Computed values

compound & symmetry & functional & calculated band gap [eV] & measured \\
\hline
Th2N2ClF & P4/nmm & HSE06 hybrid DFT & 3.84 & - \\
AcScO$_{3}$ & R$\bar{3}$c, #167 & DD-r2SCANH with spin-orbit coupling & 6.60 & - \\
CsLa2CuTeS3 & Cmcm & HSE06 hybrid DFT & 2.30 & - \\
K4S3Cl2 & Pnma & DD-r2SCANH & 4.00 & - \\
Cu$_{3}$N & Pm$\bar{3}$m, #221 & HSE06 hybrid DFT & 0.87 & band gap 1.75 eV \\
NaPb2SbTe4 & P2/m & r2SCAN+rVV10 & 0.15 & - \\
Tl3In2Cl7 & R3 & HSE06 hybrid DFT & 3.43 & - \\
Li$_{2}$B$_{3}$N$_{3}$Br$_{2}$ & P321, #150 & rev-vdW-DF2 & 3.62 & - \\
SnHgLi$_{2}$Te$_{4}$ & I$\bar{4}$2m, #121 & HSE06 hybrid DFT & 1.27 & - \\
CsNbS3 & Cmc21 & HSE06 hybrid DFT & 1.36 & - \\
MoTiHg$_{3}$O$_{2}$F$_{8}$ & Pc, #7 & HSE06 hybrid DFT & 3.29 & - \\
BeTe & F$\bar{4}$3m, #216 & DD-RSH-CAM with spin-orbit coupling & 2.64 & band gap 2.8 eV \\
KOH & Cmc2$_{1}$, #36 & r2SCAN+rVV10 & 4.60 & - \\
WO$_{3}$ & R3, #146 & HSE06 hybrid DFT & 3.47 & WO3 (P21/c): band gap 2.6 eV (n-type) \\
Cd$_{4}$SrO$_{5}$ & I4/m, #87 & r2SCAN meta-GGA & 0.85 & - \\
InPdY$_{2}$ & Fm$\bar{3}$m, #225 & r2SCAN meta-GGA & 0.00 & - \\